DFT results

Crystal  Space group  Functional  Theoretical band gap [eV]
ordered In0.5Ga0.5Te  P-6m2, #187  HSE06@PBE  0.6